Calculated properties

r2SCAN gives carbon on the oxygen site near the interface of a-SiO₂ on a-InGaZnO₄ (at a depth of 1.2 Å in amorphous SiO₂ from interface 1) (remark: one site in one model; shallow levels aren't counted; includes a wider rearrangement of the stack; its depth differs with its charge) a lowest-formation-energy charge state with the Fermi level at the valence band edge of amorphous InGaZnO₄ of 6 e and an equilibrium charge state at E_F = E_C in a-InGaZnO₄ of 4 e.

HSE06 predicts that substitutional carbon (C_O) with additional hydrogen near the a-Al₂O₃/a-InGaZnO₄ heterointerface (at a depth of 1.2 Å in amorphous InGaZnO₄ from interface 1) (remark: one site in one model; shallow levels aren't counted; the passivant doesn't stay bonded at the defect; includes a wider rearrangement of the stack; its depth differs with its charge) has a lowest-formation-energy charge state with the Fermi level at the valence band edge of amorphous InGaZnO₄ of 7 e and an equilibrium charge state at E_F = E_C in a-InGaZnO₄ of 5 e.